| Crystal | Symmetry | System | Theory | Remark | Result | experiment |
|---|---|---|---|---|---|---|
| InSbSe3 | - | sheet | DFT-HSE06 | - | ionization potential 5.53 eV | - |
| BaI6SrTl2 | No. 146 | - | DFT-PBEsol | - | shear modulus (Hill average) 2.85 GPa; Young's modulus (Hill average) 8.05 GPa; elastic constant C11 20.86 GPa; elastic constant C12 15.98 GPa; elastic constant C13 13.14 GPa; elastic constant C33 14.81 GPa | - |
| MoTa5W6 | No. 71 | (001)-oriented surface, thickness t = 20.3 Å | DFT-HSE06 | - | density of states within about 0.2 eV of the Fermi level 0.544 states/eV per atom | - |
| BeCd3Te4 | No. 121 | - | DFT-r2SCAN | - | computed band gap 1.65 eV | - |
| CaHSbZn | No. 160 | - | DFT-HSE06 | doubtful: it includes the strain energy of another functional's geometry | formation energy -0.58 eV per atom | - |
| Ir4Mg2Si4Sr | No. 121 | neutral iridium vacancy, 33-atom supercell, referenced to the pure elements | DFT-HSE06 | doubtful: it includes the strain energy of another functional's geometry | formation energy 2.61 eV | - |
| GeRu5Sc6 | No. 71 | (001)-oriented surface, thickness t = 20.2 Å | r2SCAN+D3(BJ)-ATM+SOC | - | density of states within about 0.2 eV of the Fermi level 0.607 states/eV per atom | - |
| Pt5Rh | - | (100) film, thickness of about 10 Å, with substitution of the outermost Pt by Ir | DFT-PBEsol | - | mean distance to the nearest neighbour 2.658 Å; height between the outermost atoms 7.705 Å; distance from a replaced site to the nearest atom of the rest of the film 2.605 Å | - |
| LaAuZn2Ge | I4mm | Pt substituting for Au, 1 in 5 | DFT-HSE06 | - | substitution energy -0.86 eV | - |
| Ir3Ti4 | No. 2 | neutral iridium vacancy (site 3 of 3), 28-atom supercell | r2SCAN+SOC | - | density of states within about 0.4 eV of the Fermi level 0.759 states/eV per atom | - |
| SSc3Se2 | No. 71 | (100)-oriented surface, thickness t = 3.7 Å | DFT (LDA) | - | density of states within about 0.2 eV of the Fermi level 0.798 states/eV per atom | - |
| beta-TaNO | P21/c | - | DFT-PBEsol | - | computed widest gap near the Fermi level 1.870 eV; computed gap between filled and empty levels 1.870 eV | band gap = 2.4 eV |